Simulation summary

| Compound | System | Method | Remark | Result |
|---|---|---|---|---|
| interstitial Cl in amorphous Ga2O3 | - | DD-PBE0 | a learned potential made the glass; not checked against measurements; a lower hop is often missed; one hop doesn't show how mobile it is | standard deviation over sites of the lowest single-hop barrier (charge -1, Cl moves to another place) 0.63 eV |
| HfO₂:(Sc,Mo) in the polar Pca2₁ phase, on 6.25% and 3.12% of cation sites respectively | zero external stress, random alloy modelled by one Hf₂₉Sc₂MoO₆₄ SQS | r2SCAN+rVV10 | - | volume per cation site 33.00 Å³; mean polar displacement of the anions from their fluorite sites 0.283 Å |
| O at an interstitial site in amorphous In-Ga-Zn oxide (In:Ga:Zn = 2:1:2 at. ratio) | site hosting a peroxide anion at net defect charge 0, cation–O distances 2.00 Å (Zn) and 2.14 Å (In) for one atom, 1.93 Å (Zn) and 2.27 Å (In) for the other | HSE06 (relaxed in HSE06) | a learned potential made the glass; not checked against measurements, and a related check on crystals missed; one site in one model; includes a lasting rearrangement of the glass | transition level below conduction band (-1/-2) 0.81 eV; transition level above valence band (0/-2) 1.99 eV; transition level above valence band (-1/-2) 1.55 eV |
| hydroxylated monoclinic HfO2(-111), with 2.3 terminal OH and 2.3 bridging OH per nm² | band of the O-H stretch of OH bonded to Hf (one mode per cell) at the reacting site before the step O-H* + Ru(EtCp)(dmpd) → O-Ru(EtCp)* + Hdmpd (dmpd = 2,4-dimethylpentadienyl), 1.3 nm² cell | rev-vdW-DF2 | such values missed their lab check in r2SCAN+rVV10 | harmonic wavenumber 3684 cm-1 |